1. NaAlSi3O8 in #7: r²SCAN hole effective mass along [010] 7.2 m0, mh at 9° to the (100) plane normal 9.8 m0, m* of holes at 9° from the c-axis 14 m0
2. LiZnAlF6 in #163: r²SCAN mh* (ab plane) 12 m0, c-axis hole effective mass 23 m0
3. La4TiO4Se4 in C2/m: r²SCAN mh at 8° to the (100) plane normal 0.61 m0, hole effective mass along [010] 5.5 m0, m* of holes at 8° from the c-axis 5.7 m0
4. Cs2Tl2TeSe2 in #12: r2SCAN+rVV10 hole effective mass along [010] 0.55 m0, hole effective mass at 14° from [101] 0.89 m0, hole effective mass at 13° from [10−1] 6.4 m0
5. MnPtHfO6 in #102: r2SCAN+U mh* (ab plane) 2.4 m0, c-axis hole effective mass 17 m0
6. RaCa2As2 in #164: r2SCAN+rVV10 mh* (ab plane) 1.6 m0, c-axis hole effective mass 5.8 m0
7. Lu2NBr3 in C2/m: r2SCAN+rVV10 hole effective mass along [010] 1.1 m0
8. K3GeO3(NH2) in #2: r²SCAN hole effective mass at 19° from [101] 23 m0, hole effective mass at 20° from [110] 29 m0
9. K3Cr11S18 in C2/m: r²SCAN hole effective mass along [010] 3.5 m0, c-axis hole effective mass 29 m0
10. K3TlCr2O8 in P-3m1: r²SCAN mh* (ab plane) 3.1 m0, c-axis hole effective mass 31 m0
11. Ba2(HF2)(PF6)F2 in #2: r²SCAN mh* along a 1.5 m0
12. C12H10N2 in #7: r2SCAN+rVV10 hole effective mass at 14° from [10−1] 2.8 m0, hole effective mass at 21° from [101] 6.2 m0, hole effective mass along [010] 6.4 m0